[MVS] VNb₂SiGe₅ (C2, no. 5): density of electronic states g(E) within roughly 0.2 eV on either side of the Fermi level = 0.410 states/eV per atom
[PBEsol] AlInAsSb (Pmmn, no. 59): density of electronic states g(E) within roughly 0.2 eV on either side of the Fermi level = 0.389 states/eV per atom
[r2SCAN+rVV10] BiMg₅Ga₂ (I4/mmm, no. 139): density of electronic states g(E) within roughly 0.2 eV on either side of the Fermi level = 0.373 states/eV per atom
[LDA] Zr₄PSe₅ (C2/m, no. 12), +2.4% biaxial strain in (001), no Poisson relaxation (remark: doubtful): density of electronic states g(E) within roughly 0.2 eV on either side of the Fermi level = 0.387 states/eV per atom
[rVV10] Ga₃NiCo₂ (P4/mmm, no. 123), -1.5% biaxial strain in (001), no Poisson relaxation: density of electronic states g(E) within roughly 0.2 eV on either side of the Fermi level = 0.471 states/eV per atom
[PBEsol] CdSiSe (P3m1, no. 156), at p = 1 GPa: density of electronic states g(E) within roughly 0.2 eV on either side of the Fermi level = 0.336 states/eV per atom, avg. Fermi velocity vF = 8.462 10⁵ m/s
[HSE06] Ni₄InCo (Pm, no. 6): density of electronic states g(E) within roughly 0.2 eV on either side of the Fermi level = 0.265 states/eV per atom, spin polarization near the Fermi level = -6.39 %, maximum local spin moment = 2.136 Bohr magnetons
[MS-B86bl] RhMo₃ (Pm3̄n, no. 223): density of electronic states g(E) within roughly 0.2 eV on either side of the Fermi level = 1.282 states/eV per atom
[HSE06] Cu₃Pt₂ (I4/mmm, no. 139): density of electronic states g(E) within roughly 0.2 eV on either side of the Fermi level = 0.293 states/eV per atom, Hill-averaged shear modulus GH = 48.48 GPa, E_VRH = 133.2 GPa, elastic stiffness c11 = 273.4 GPa, elastic stiffness c12 = 122.2 GPa, elastic stiffness c13 = 170.2 GPa
[r2SCAN+D3(BJ)] ScSbSeTe₂ (R3̄m, no. 166): density of electronic states g(E) within roughly 0.2 eV on either side of the Fermi level = 0.128 states/eV per atom
[TM] ZnCoFe (P6₃/mmc, no. 194), lattice fixed to that of FeCoSi: density of electronic states g(E) within roughly 0.2 eV on either side of the Fermi level = 0.820 states/eV per atom, spin polarization near the Fermi level = -49.17 %, maximum local spin moment = 2.491 Bohr magnetons
[HSE03] iridium monosilicide (P6₃/mmc, no. 194): density of electronic states g(E) within roughly 0.2 eV on either side of the Fermi level = 0.293 states/eV per atom, avg. Fermi velocity vF = 9.976 10⁵ m/s
[r2SCAN] ScIr2Al (Fm-3m): density of electronic states g(E) within roughly 0.2 eV on either side of the Fermi level = 0.063 states/eV per atom, Hill-averaged shear modulus GH = 119.8 GPa, E_VRH = 302.8 GPa, elastic stiffness c11 = 369.1 GPa, elastic stiffness c12 = 135.5 GPa, elastic stiffness c44 = 121.9 GPa
[rMS-RPBEl] FeMn₂Ge (P4/mmm, no. 123): density of electronic states g(E) within roughly 0.2 eV on either side of the Fermi level = 0.427 states/eV per atom, avg. Fermi velocity vF = 2.695 10⁵ m/s, spin polarization near the Fermi level = -39.64 %, maximum local spin moment = 2.230 Bohr magnetons
[rev-vdW-DF2] Bi₄Cu₂Ba (Cmmm, no. 65), (010)-plane biaxial strain: +0.8%: density of electronic states g(E) within roughly 0.2 eV on either side of the Fermi level = 0.530 states/eV per atom, E(ε) − E(0) = 0.887 meV atom⁻¹, direction-averaged in-plane stress σip (positive for tension) = 0.634 GPa
[LDA] InSr (R3̄m, no. 166), R3̄m starting geometry: density of electronic states g(E) within roughly 0.2 eV on either side of the Fermi level = 0.363 states/eV per atom, avg. Fermi velocity vF = 3.076 10⁵ m/s
[TM] Nb2Ti3Mo4 (P-3m1): density of electronic states g(E) within roughly 0.2 eV on either side of the Fermi level = 1.087 states/eV per atom
[LDA] rock-salt cerium(III) nitride, (111)-plane biaxial strain: -1%: density of electronic states g(E) within roughly 0.2 eV on either side of the Fermi level = 1.331 states/eV per atom, avg. Fermi velocity vF = 2.157 10⁵ m/s
[HSEsol] CuNiCoZr (Pmmm, no. 47): density of electronic states g(E) within roughly 0.2 eV on either side of the Fermi level = 0.144 states/eV per atom, Hill-averaged shear modulus GH = 86.82 GPa, E_VRH = 226.1 GPa, Poisson's ratio (Voigt–Reuss–Hill average) = 0.302, isotropic aggregate VP = 5.839 km s⁻¹, S-wave velocity of the polycrystalline material = 3.111 km s⁻¹
[PBEsol] InNi₄La₂Si₃ (P4̄m2, no. 115), -3% strain applied along the [100] axis: density of electronic states g(E) within roughly 0.2 eV on either side of the Fermi level = 0.710 states/eV per atom, E(ε) − E(0) = 5.732 meV atom⁻¹, uniaxial stress (+ tensile, − compressive) = -3.352 GPa
[MS0] Au₈Mo (I4/mmm, no. 139): density of electronic states g(E) within roughly 0.2 eV on either side of the Fermi level = 0.656 states/eV per atom, spin polarization near the Fermi level = -2.07 %, maximum local spin moment = 1.935 Bohr magnetons
[r2SCAN] In₄GeO₃ (I4/mmm, no. 139): density of electronic states g(E) within roughly 0.2 eV on either side of the Fermi level = 0.290 states/eV per atom
[AM05] Cr₈Ta (I4/mmm, no. 139), +3.38% [100]/[001] shear strain: density of electronic states g(E) within roughly 0.2 eV on either side of the Fermi level = 0.642 states/eV per atom
[LDA] Al₂ZnPt₅ (Cmmm, no. 65), lattice fixed to that of Ni₅ZnAl₂: density of electronic states g(E) within roughly 0.2 eV on either side of the Fermi level = 0.121 states/eV per atom
[LDA] ScGeSbSe₄ (R3m, no. 160), +1.6% biaxial strain in (0001), no Poisson relaxation: density of electronic states g(E) within roughly 0.2 eV on either side of the Fermi level = 0.067 states/eV per atom, E(ε) − E(0) = 4.430 meV atom⁻¹, direction-averaged in-plane stress σip (positive for tension) = 1.944 GPa
[r2SCAN] Pt8CuAg (P4/m): density of electronic states g(E) within roughly 0.2 eV on either side of the Fermi level = 1.143 states/eV per atom
[PBEsol] SnGa₂Y₃Ge (Cm, no. 8): density of electronic states g(E) within roughly 0.2 eV on either side of the Fermi level = 0.588 states/eV per atom
[SOGGA] InGa4As3Sb2 (R3m): density of electronic states g(E) within roughly 0.2 eV on either side of the Fermi level = 0.030 states/eV per atom
[v2-sregTM] D022 niobium trialuminide, +2% biaxial strain in (110), no Poisson relaxation: density of electronic states g(E) within roughly 0.2 eV on either side of the Fermi level = 0.168 states/eV per atom, avg. Fermi velocity vF = 2.812 10⁵ m/s
[HISS] Zn₃Au₅ (P4/mmm, no. 123), at p = 5 GPa: density of electronic states g(E) within roughly 0.2 eV on either side of the Fermi level = 0.175 states/eV per atom
[GFN1-xTB (tight binding)] 1T-niobium(IV) sulfide, +2% [112̄0] uniaxial strain, lateral dimensions fixed: density of electronic states g(E) within roughly 0.2 eV on either side of the Fermi level = 1.153 states/eV per atom, avg. Fermi velocity vF = 1.965 10⁵ m/s, E(ε) − E(0) = 2.607 meV atom⁻¹, uniaxial stress (+ tensile, − compressive) = 2.190 GPa
[PBEsol] Au₃Zr (Pmmn, no. 59), (010)-plane biaxial strain: -3%: density of electronic states g(E) within roughly 0.2 eV on either side of the Fermi level = 0.470 states/eV per atom, E(ε) − E(0) = 19.22 meV atom⁻¹, direction-averaged in-plane stress σip (positive for tension) = -5.238 GPa